crystal  space group  case  functional  V/N [Å³ per atom]
ZrTiW4Mo6  C2/m  -  PET-OMat-S (machine-learned potential)  16.3
monoclinic Sn₃O₄  P2₁/c  -  DFT-LDA  15.6
monoclinic Lu₂TaNbSe₈  P2  -  PET-MAD-S 1.6 (machine-learned potential)  24.4
CsSbCl6  R-3  +1.2% biaxial strain in the (0001) plane  r2SCAN+D3(BJ)-ATM  30.2
BeTe  F-43m  +0.5% uniaxial strain along [001]  r2SCAN meta-GGA  22.7
orthorhombic ordered CdSe₀.₆Te₀.₄  Imm2  -  GGA-PBEsol  30.4
tetragonal Ta₃Te₂  I4/mmm  -  rVV10  23.2
tetragonal Y₂FeZnC  P4/mmm  -  GAM  18.3